DFT results

HfRhPtAu [Pmmm] by HSE06 -> calculated bandgap energy 0.00 eV
LiAgSc2S4 [I-4] by DD-r2SCANH -> calculated bandgap energy 3.57 eV